Compound  Space group  Case  Method  Remark  Result
GaPt3Sr2Si4  P-4m2  neutral Si vacancy defect (site 3 of 3), 30-site supercell, all Δμ = 0 relative to the elemental phases  TM  doubtful: it includes the strain energy of another functional's geometry  formation energy 1.85 eV
MoWTaSi6  I4mm  (110)-oriented surface, 4.5 Å slab  HSE06  -  calculated band gap 0.00 eV
Y4Sb3Bi  Pm-3m  neutral antisite Sb on the Bi sublattice, 32 atoms/cell  HSE06  -  calculated gap between filled and empty levels 0.000 eV
AlPdGd  -  (10-10)-oriented film, t ≈ 12 Å, outermost Gd atoms replaced with Y  HSE06  -  density of states within about 0.2 eV of the Fermi level 0.536 states/eV per atom; spin polarisation near the Fermi level 14.16 %; largest spin moment on one atom 7.138 μB
Ga4AlN4P  Imm2  neutral N-on-P antisite, 50-atom cell, from the pure elements  PBEsol  -  formation energy -1.81 eV
TaMoN  Cm  (010) surface, 4.4 Å film  r2SCAN  -  work function 3.67 eV
MoW6Nb  P4/mmm  neutral antisite Mo on the Nb sublattice, 32 atoms/cell  HSE06  -  density of states within about 0.4 eV of the Fermi level 0.317 states/eV per atom
W3Cr2  P4/mmm  (110) surface, 6.4 Å film  r2SCAN  -  mean distance to the nearest neighbour 2.558 Å; distance between the film's outermost nuclei 4.390 Å; shortest distance between two atoms 2.507 Å
FeWV2  Fm-3m  -  HSE06  -  density of states within about 0.4 eV of the Fermi level 0.245 states/eV per atom
InBa5Si2  Fmmm  -  r2SCAN  -  lattice constant a 12.20 Å; lattice constant b 12.20 Å; lattice constant c 17.42 Å
Rh2Fe2SrBaP4  C222  -  HSE06  -  formation energy -0.74 eV/atom
SrAu2Sn2  P21/m  -  PET-OMat-S (machine-learned potential)  -  shear modulus (Hill average) 11.50 GPa; Young's modulus (Hill average) 32.39 GPa; Poisson's ratio (Hill average) 0.408; longitudinal speed of sound in a polycrystal 2.837 km/s; transverse speed of sound in a polycrystal 1.120 km/s; elastic Debye temperature 127.5 K